Computed values

Ag12ZnSn3 in P4/mmm
functional: DFT (r2SCAN)
shear modulus: 21.3 GPa
Young's modulus: 59.2 GPa
Poisson ratio: 0.39
density: 9.75 g/cm³
hydrostatic bulk modulus: 91.2 GPa
universal anisotropy index: 1.7

WSc6Te2 in P-62m, #189
functional: DFT (r2SCAN)
shear modulus: 39.3 GPa
Young's modulus: 98.8 GPa
Poisson ratio: 0.26
density: 5.70 g/cm³
hydrostatic bulk modulus: 66.8 GPa
universal anisotropy index: 0.40

V5TaC4 in C2/m, #12
functional: DFT (r2SCAN)
shear modulus: 121 GPa
Young's modulus: 312 GPa
Poisson ratio: 0.29
density: 7.43 g/cm³
hydrostatic bulk modulus: 243 GPa
universal anisotropy index: 1.2

Zr4PSe5 in C2/m, #12
functional: DFT (r2SCAN)
shear modulus: 43.9 GPa
Young's modulus: 108 GPa
Poisson ratio: 0.23
density: 5.66 g/cm³
hydrostatic bulk modulus: 66.5 GPa
universal anisotropy index: 0.59

BiHgAs in R3m, #160
functional: r²SCAN+rVV10
shear modulus: 10.3 GPa
Young's modulus: 26.6 GPa
Poisson ratio: 0.29
density: 9.11 g/cm³
hydrostatic bulk modulus: 17.5 GPa
universal anisotropy index: 1.4

TiTl2O3 in Pnma, #62
functional: DFT (r2SCAN)
shear modulus: 14.8 GPa
Young's modulus: 37.2 GPa
Poisson ratio: 0.26
density: 7.22 g/cm³
hydrostatic bulk modulus: 25.6 GPa
universal anisotropy index: 0.32

Zn2SeO3F2 in Pnma, #62
functional: DFT (r2SCAN)
shear modulus: 40.5 GPa
Young's modulus: 104 GPa
Poisson ratio: 0.29
density: 5.11 g/cm³
hydrostatic bulk modulus: 80.3 GPa
universal anisotropy index: 0.18

MoW4Nb3 in P4/mmm, #123
functional: DFT (r2SCAN)
shear modulus: 99.5 GPa
Young's modulus: 264 GPa
Poisson ratio: 0.33
density: 13.9 g/cm³
hydrostatic bulk modulus: 258 GPa
universal anisotropy index: 0.27

Ca3Ag3SiP2 in P-62m
functional: DFT (r2SCAN)
shear modulus: 41.9 GPa
Young's modulus: 105 GPa
Poisson ratio: 0.26
density: 4.92 g/cm³
hydrostatic bulk modulus: 71.6 GPa
universal anisotropy index: 0.24

Ni12SnGe3 in P4/mmm
functional: DFT (r2SCAN)
shear modulus: 95.0 GPa
Young's modulus: 247 GPa
Poisson ratio: 0.30
density: 9.47 g/cm³
hydrostatic bulk modulus: 207 GPa
universal anisotropy index: 0.30

Ru5TaTi2B2 in P4/mbm, #127
functional: DFT (r2SCAN)
shear modulus: 142 GPa
Young's modulus: 363 GPa
Poisson ratio: 0.28
density: 10.3 g/cm³
hydrostatic bulk modulus: 273 GPa
universal anisotropy index: 0.07

C16H12BrNO in P-1
functional: r²SCAN+rVV10
shear modulus: 4.5 GPa
Young's modulus: 12.1 GPa
Poisson ratio: 0.34
density: 1.69 g/cm³
hydrostatic bulk modulus: 11.5 GPa
universal anisotropy index: 9.9